a-InGaZnO$_4$ (cooling rate 3 K/ps), O atom (neighbours Ga at 1.98 Å (which has 5 O), In at 2.16 Å (4 O), In at 2.22 Å (6 O), In at 2.32 Å (6 O)), defect-free cell from quench 2, reconstructed into a lower-energy geometry, 1 eV spectral smearing, energy scale anchored to the experimental peak of ZnO | r²SCAN with a full core hole (remark: not checked against measurements; a learned potential made the glass) | peak cross-section of the O K-edge absorption (1st of 3 peaks): 0.91 Mb | peak cross-section of the O K-edge absorption (2nd of 3 peaks): 0.85 Mb | peak cross-section of the O K-edge absorption (3rd of 3 peaks): 1.06 Mb